Computed values

According to r²SCAN, the (100) facet of Th2O(PO4)2 (Cmce) (outermost layer 2 O, subsurface Th2O5P2, from the bulk band edges) has an E_vac − E_CBM of 1.69 eV.
According to HSE06, the (001) surface of Cd4Te3S (Pmm2) (ending in half a plane of Cd over TeS, from the bulk band edges) has an E_vac − E_CBM of 4.17 eV.
At the r2SCAN+rVV10 level, the (010) surface of C2H5AgN2O5 (P21/c) (ending in 2 O over H, from the bulk band edges) shows an E_vac − E_CBM of 3.24 eV.
At the r²SCAN level, the (10-10) facet of Nd(ClO4)3 (P6_3/m) (outermost layer a half layer of O, subsurface a half layer of O and Cl, from the bulk band edges) (remark: 4f levels left out) shows an E_vac − E_CBM of 3.53 eV.
According to r²SCAN, the (0001) surface of Cs2TcF6 (P-3m1) (ending in Cs over 3 F, from the bulk band edges) has an E_vac − E_CBM of 2.49 eV.
At the r2SCAN+rVV10 level, the (210) facet of Al4Sb3As (P-43m) (outermost layer a half layer of Al, subsurface 2 Sb, from the bulk band edges) shows an E_vac − E_CBM of 3.97 eV.
At the r2SCAN+rVV10 level, the (110) surface of C10H10Cl4MnN2 (C2/c) (ending in HCl over Mn, from the bulk band edges) shows an E_vac − E_CBM of 5.35 eV.
At the r2SCAN+rVV10 level, the (010) surface of Ba2ScInS5 (Cmc21) (ending in S over InS, from the bulk band edges) shows an E_vac − E_CBM of 4.05 eV.
According to HSE06, the (001) facet of SrHfO3 (Cmcm) (outermost layer O, subsurface Hf2O2, from the bulk band edges) has an E_vac − E_CBM of 0.94 eV.
At the HSE06 level, the (100) surface of witherite (BaCO3) (Pnma) (ending in CO3 over 2 Ba, from the bulk band edges) shows an E_vac − E_CBM of 0.56 eV.
According to HSE06, the (101) facet of Mg2SnGeP4 (I-4) (outermost layer a half layer of P, subsurface Mg, from the bulk band edges) has an E_vac − E_CBM of 3.60 eV.
At the HSE06 level, the (001) facet of In4As3P (Pmm2) (outermost layer a half layer of In, subsurface AsP, from the bulk band edges) shows an E_vac − E_CBM of 4.29 eV.
According to r²SCAN, the (100) facet of Pb4Zr3TiO12 (I4mm) (outermost layer Pb4O4, subsurface Zr3TiO8, from the bulk band edges) has an E_vac − E_CBM of 2.56 eV.
At the r²SCAN level, the (010) facet of Cu2CdGeSe3S (Cm) (outermost layer a half layer of CuSe, subsurface CuSe, from the bulk band edges) shows an E_vac − E_CBM of 5.19 eV.
According to r2SCAN+U, the (001) surface of Ca2NiWO6 (P21/c) (ending in Ca2O2 over 2 O, from the bulk band edges) has an E_vac − E_CBM of 1.41 eV.
At the HSE06 level, the (001) facet of NaPr2IrO6 (P2_1/c) (outermost layer 1.5 O (out of 2 O), subsurface NaIr, from the bulk band edges) (remark: 4f levels left out) shows an E_vac − E_CBM of 4.19 eV.
At the HSE06 level, the (100) surface of MgSi2B12 (Pnma) (ending in Mg over 2 Si, from the bulk band edges) shows an E_vac − E_CBM of 2.97 eV.
At the HSE06 level, the (101) surface of Ag2ZnSnS4 (I-42m) (ending in S over Sn, from the bulk band edges) shows an E_vac − E_CBM of 5.13 eV.
At the HSE06 level, the (001) facet of stannite Cu2MnSnSe4 (outermost layer a half layer of Cu, subsurface 2 Se, pattern: 2 of 2 that end so, from the bulk band edges) shows an E_vac − E_CBM of 4.53 eV.
According to r²SCAN, the (101) facet of AgCd2AlO4 (I-42m) (outermost layer a half layer of Ag, subsurface O, from the bulk band edges) has an E_vac − E_CBM of 5.58 eV.
At the r²SCAN level, the (100) facet of CaMgGe (Pnma) (outermost layer Ca, subsurface Mg, from the bulk band edges) shows an E_vac − E_CBM of 1.85 eV.
According to HSE06, the (100) surface of SrAl2O4 (C2) (ending in Al2O2 over O, from the bulk band edges) has an E_vac − E_CBM of 2.17 eV.
At the HSE06 level, the (210) facet of luzonite-type InGa3P4 (outermost layer P, subsurface InGa, from the bulk band edges) shows an E_vac − E_CBM of 3.13 eV.
At the r²SCAN level, the (010) facet of La6RhGe2S14 (P1) (outermost layer S, subsurface S and La, from the bulk band edges) shows an E_vac − E_CBM of 4.00 eV.